Calculated properties

HSE gives Ta$_{2}$In$_{3}$ (P4/m) an elastic constant C33 of 177.9 GPa, an elastic constant C44 of 61.96 GPa, a Poisson's ratio (Hill average) of 0.328, a longitudinal speed of sound in a polycrystal of 4.027 km/s, a transverse speed of sound in a polycrystal of 2.038 km/s and an elastic Debye temperature of 251.1 K. GGA-PBEsol predicts that Ta$_{4}$MgC$_{2}$As (P-6m2) has an elastic constant C33 of 260.3 GPa, an elastic constant C44 of 121.1 GPa, a Poisson's ratio (Hill average) of 0.232, a longitudinal speed of sound in a polycrystal of 5.099 km/s, a transverse speed of sound in a polycrystal of 3.012 km/s and an elastic Debye temperature of 405.2 K. GGA-PBEsol gives Hf2Pd3Ag (P4mm) an elastic constant C33 of 276.3 GPa, an elastic constant C44 of 71.71 GPa, a Poisson's ratio (Hill average) of 0.335, a longitudinal speed of sound in a polycrystal of 4.433 km/s, a transverse speed of sound in a polycrystal of 2.210 km/s and an elastic Debye temperature of 288.4 K. GGA-PBEsol gives AlPd$_{6}$Te (P4/mmm) an elastic constant C33 of 222.6 GPa, an elastic constant C44 of 64.29 GPa, a Poisson's ratio (Hill average) of 0.363, a longitudinal speed of sound in a polycrystal of 4.770 km/s, a transverse speed of sound in a polycrystal of 2.213 km/s and an elastic Debye temperature of 299.5 K. GGA-PBEsol gives ordered In$_{0.5}$Al$_{0.5}$WO$_{4}$ (P-3m1) an elastic constant C33 of 37.81 GPa, an elastic constant C44 of 19.63 GPa, a median energy of the optical transitions of 7.030 eV, a Poisson's ratio (Hill average) of 0.255, a longitudinal speed of sound in a polycrystal of 3.821 km/s and a transverse speed of sound in a polycrystal of 2.192 km/s. GGA-PBEsol predicts that Mg3In2O6 (R3m) has an elastic constant C33 of 184.1 GPa, an elastic constant C44 of 50.03 GPa, a Poisson's ratio (Hill average) of 0.337, a longitudinal speed of sound in a polycrystal of 6.383 km/s, a transverse speed of sound in a polycrystal of 3.163 km/s and an elastic Debye temperature of 452.1 K. HSE06+D3 predicts that AlS (P-3m1) has an elastic constant C33 of 22.61 GPa, an elastic constant C44 of 3.90 GPa and a Poisson's ratio (Hill average) of 0.267. GGA-PBEsol gives ScPd2Ga4 (R-3m) an elastic constant C33 of 172.9 GPa, an elastic constant C44 of 25.75 GPa, a Poisson's ratio (Hill average) of 0.363, a longitudinal speed of sound in a polycrystal of 4.560 km/s, a transverse speed of sound in a polycrystal of 2.114 km/s and an elastic Debye temperature of 279.1 K. GGA-PBEsol gives Sc2FeAl4Ga2 (I4/mmm) an elastic constant C33 of 188.2 GPa, an elastic constant C44 of 32.01 GPa, a Poisson's ratio (Hill average) of 0.278, a longitudinal speed of sound in a polycrystal of 6.118 km/s, a transverse speed of sound in a polycrystal of 3.391 km/s and an elastic Debye temperature of 438.1 K. GGA-PBEsol gives FeCu$_{2}$Ga$_{3}$ (P4/mmm) an elastic constant C33 of 181.2 GPa, an elastic constant C44 of 71.76 GPa, a Poisson's ratio (Hill average) of 0.334, a longitudinal speed of sound in a polycrystal of 4.956 km/s, a transverse speed of sound in a polycrystal of 2.473 km/s and an elastic Debye temperature of 355.4 K. GGA-PBEsol gives Pt$_{2}$RhAl$_{3}$ (P4/mmm) an elastic constant C33 of 219.7 GPa, an elastic constant C44 of 93.22 GPa, a Poisson's ratio (Hill average) of 0.397, a longitudinal speed of sound in a polycrystal of 4.841 km/s, a transverse speed of sound in a polycrystal of 2.005 km/s and an elastic Debye temperature of 280.6 K. HSE gives ordered Rb$_{0.5}$Na$_{0.5}$BaP (P-4m2) an elastic constant C33 of 51.42 GPa, an elastic constant C44 of 6.11 GPa, a Poisson's ratio (Hill average) of 0.328, a longitudinal speed of sound in a polycrystal of 3.442 km/s, a transverse speed of sound in a polycrystal of 1.742 km/s and an elastic Debye temperature of 176.3 K.